Simulation summary

Formula & System & Functional & Remark & Result \\
\hline
clean W(110) surface & surface W atom (bonded to H and 10 W; level with the adsorbate-free surface's top heavy atom; one of 4 alike) beside the adsorbed product of the step SiH3* → SiH2* + H* (earlier: SiH4 dissociates at its bond to H), surface coverage 0.88 nm⁻² & PBEsol ΔSCF on r2SCAN+rVV10 geometries & its lab check passed, but had no case like this; the product may have lower forms & core-level W 4f7/2 binding energy (from the Fermi level, calibrated to one measured line) 31.17 eV; core-level W 4f7/2 binding-energy shift (relative to the substrate's own line) -0.22 eV \\
F-terminated amorphous HfO$_2$ (6.7 F nm⁻²) & W atom (bonded to 6 F, and to O of the surface) of intact adsorbed WF6, surface coverage 0.84 nm⁻² & PBEsol ΔSCF on r2SCAN+rVV10 geometries & its lab check passed, but had no case like this; one small patch, and a learned potential made the glass; the surface is metastable, as it has a lower form; its calibration, in a metal, may not carry over; a bond of the surface opens; less sure, as electrons probably drifted into a level that the hole pulls down; functionals disagree widely; less sure for a transition metal in a compound & core-level W 4f7/2 binding energy (from the vacuum level of the adsorbate-free surface, calibrated to one measured line) 42.29 eV \\
orthorhombic Hf$_{0.5}$Zr$_{0.5}$O$_2$ sandwiched between W(001) electrodes & W atom (bonded to 1 H at 1.85 Å and 10 W at 2.70 to 3.24 Å; bonded to the added H; 3.1 Å into the electrode from the electrode's outer plane that the polarization points towards) at interstitial H (3.0 Å into the electrode from the electrode's outer plane that the polarization points towards) in a stack & LAK ΔSCF on r2SCAN geometries & atoms' shifts narrowly missed their lab check; one small model of the interface & core-level W 4f7/2 binding energy (from the Fermi level, calibrated to one measured line) 31.12 eV; core-level W 4f binding-energy shift (relative to the mean line inside the electrode without the defect) 0.11 eV \\